Computed values

Q: What does r2SCAN meta-GGA give for a Ga atom (bonded to 5 O; to 4 O without the defect; 2.50 Å from the defect) at an O vacancy (charge +2; the missing O was bonded to 3 Ga; nearest metals Ga at 2.2 Å, Ga at 2.5 Å, Ga at 2.5 Å, Ga at 3.0 Å and Ga at 3.6 Å) in amorphous Ga2O3 (remark: not checked against measurements; a learned potential made the glass; without the cell's charged background, about 0.2 eV higher per unit of positive charge; with the core hole its sign may differ)?
A: The initial-state gallium 1s core-electron binding energy minus its mean value in the film without defects is 0.28 eV and the initial-state Ga 1s core-level binding energy shift relative to the same atom in the defect-free structure is 0.40 eV.

Q: What does r2SCAN meta-GGA give for a Ga atom (with a share of the trapped electrons; neighbours O at 1.90, 1.92 and 1.93 Å; nearest metal Ga at 2.42 Å; 1.61 Å from the defect) at an O vacancy with one H 3.6 Å away (charge -1; as H on metal; the missing O was bonded to 2 Ga and 1 Zn; the metals nearest to the vacant site are Ga at 1.5 Å, Ga at 1.6 Å, Zn at 2.1 Å, Ga at 3.2 Å and Ga at 3.2 Å) in a-GaZnO (Ga:Zn = 2:1) (remark: not checked against measurements; a learned potential made the glass; metals trap two of the electrons; includes a lasting rearrangement of the glass; without the cell's charged background, about 0.2 eV higher per unit of positive charge; with the core hole its sign may differ)?
A: The initial-state gallium 1s core-electron binding energy minus its mean value in the film without defects is -0.16 eV and the initial-state Ga 1s core-level binding energy shift relative to the same atom in the defect-free structure is 0.14 eV.

Task: estimate the r2SCAN meta-GGA result for a Ga atom (bonded to 4 O; 3.45 Å from the defect) at an O vacancy holding one H (charge +1; as H on metal; the missing O was bonded to 3 Ga; nearest metals Ga at 1.8 Å, Ga at 2.0 Å, Ga at 2.5 Å, Ga at 3.4 Å and In at 3.6 Å) in amorphous In-Ga-Zn-O (In:Ga:Zn = 1:4:1) (remark: not checked against measurements; a learned potential made the glass; without the cell's charged background, about 0.2 eV higher per unit of positive charge; with the core hole its sign may differ).
Answer: initial-state gallium 1s core-electron binding energy minus its mean value in the film without defects 0.01 eV and initial-state Ga 1s core-level binding energy shift relative to the same atom in the defect-free structure 0.15 eV

Task: estimate the r2SCAN meta-GGA result for a Ga atom (bonded to 4 O; to 5 O without the defect; 2.42 Å from the defect) at an O vacancy (charge +2; the missing O was bonded to 2 Ga and 2 Zn; nearest metals Ga at 2.2 Å, Ga at 2.4 Å, Zn at 2.5 Å, Zn at 2.8 Å and Ga at 3.4 Å) in amorphous Ga-Zn oxide (Ga:Zn = 5:1) (remark: not checked against measurements; a learned potential made the glass; without the cell's charged background, about 0.2 eV higher per unit of positive charge; with the core hole its sign may differ).
Answer: initial-state gallium 1s core-electron binding energy minus its mean value in the film without defects -0.05 eV and initial-state Ga 1s core-level binding energy shift relative to the same atom in the defect-free structure 0.36 eV